Computed values

Within PET-OMat-S (machine-learned potential), rhombohedral TaNb2CrN4 (#160) is found to have an incompressibility of 266 GPa.

rhombohedral Fe3Al3Si (#166) was studied in PET-OMat-S (machine-learned potential), where its incompressibility equals 169 GPa.

Within PET-OMat-S+D3(BJ) (machine-learned potential), orthorhombic CsKS (#62) is found to have an incompressibility of 19 GPa.

Within r2SCAN+rVV10, Sc2SeTe2 (R-3m) is found to have an incompressibility of 33 GPa.

Within GGA-PBEsol, rhombohedral Sc3FeSe6 (#148) is found to have an incompressibility of 61 GPa.

cubic Ta2MoRe (#225) was studied in GGA-PBEsol, where its incompressibility equals 279 GPa.

orthorhombic Sr5Se2S2Te (#71) was studied in PET-OMat-S (machine-learned potential), where its incompressibility equals 40 GPa.

monoclinic WMoCr2C2 (#6) was studied in r²SCAN, where its incompressibility equals 308 GPa.

orthorhombic Sr2Pd2Ag (#71) was studied in r²SCAN, where its incompressibility equals 59 GPa.

orthorhombic Cr3GeP (#63) was studied in SevenNet-0 (machine-learned potential), where its incompressibility equals 157 GPa.

Within PET-OMat-S (machine-learned potential), tetragonal MnAu2 (#139) is found to have an incompressibility of 120 GPa.

Within PET-OMat-S (machine-learned potential), Cr3Pt5 (P4/mmm) (on the lattice of V3Pt5) is found to have an incompressibility of 165 GPa.

orthorhombic Au9Zn2Cu (#65) was studied in GGA-PBEsol, where its incompressibility equals 162 GPa.

Within GGA-PBEsol, tetragonal Co3Pd2Si5 (#123) is found to have an incompressibility of 211 GPa.

Within PET-MAD-S 1.6 (machine-learned potential), Hf3Ti2In3 (Immm) is found to have an incompressibility of 94 GPa.

Within MACE-MPA-0 (machine-learned potential), B1 indium(III) phosphide is found to have an incompressibility of 81 GPa. Measurements on it find a bulk modulus of 130 GPa (NaCl, high-pressure phase, extrapolated to zero pressure, ADXD).